Within DFT (r2SCAN), Hf₄ScN₅ (R-3m, rhombohedral) is found to have a mean atomic volume of 11.5 Å³ per atom.